| Compound | Space group | Case | Theory | Remark | Result |
|---|---|---|---|---|---|
| orthorhombic MnInSi | Pnma, no. 62 | - | HSE06 | - | calculated bandgap 1.22 eV |
| GaSF | P3m1 | at 0.5 GPa | HSE06+D3 | doubtful: two programs disagree under rVV10 | shortest Ga–X distance (X in the first shell) 1.759 angstrom; longest Ga–neighbour distance in the first coordination sphere 1.759 angstrom |
| tetragonal Ni2Cu2Al3 | I4mm, no. 107 | (001) biaxial strain, ε = -2.4% | r2SCAN | - | calculated bandgap 0.00 eV |
| monoclinic Ag4Cu2Sn2SOTe6 | Cm, no. 8 | - | PBEsol | - | formation energy -0.13 eV per atom |